DFT results

compound & space group & case & functional & remark & isotropic ²⁹Si hyperfine parameter A_iso [MHz] & ²⁹Si anisotropic HFCC A_aniso (A∥ = A_iso + 2A_aniso) [MHz] \\
\hline
diamond cubic Si & No. 227 & substitutional S atom, charge +1, spin 1/2, about C3v symmetry, nucleus: Si with 4 Si at 2.35 to 2.37 Å, 2.35 Å from the atom with the most spin, mean of 9 alike & r²SCAN on HSE06 geometries & the isotropic part lacks core polarization & 6.55 & 0.30 \\